DFT results

| formula | symmetry | system | method | result |
|---|---|---|---|---|
| CrHfCN | No. 156 | - | PBEsol | density of states N(E) averaged over approximately E$_{F}$ ± 0.2 eV 0.406 states/eV per atom; average Fermi velocity 3.116 10⁵ m/s |
| Al4MgZnS8 | F-43m | - | MACE-MPA-0 (machine-learned potential) | min. optical phonon freq. at Γ (imag. as negative) 121.3 cm^-1 |
| SnSiO4 | I41md | +0.5% uniaxial strain along [001] | PBE+D3(BJ) | hole effective mass (harmonic mean over directions) 1.445 m₀ |
| NaLiNb2O6 | R3 | -2.4% uniaxial strain along [0001], other dimensions held | MACE-MPA-0 (machine-learned potential) | E(ε) − E(0) 3.878 meV per atom; uniaxial stress (tension positive) -4.371 GPa |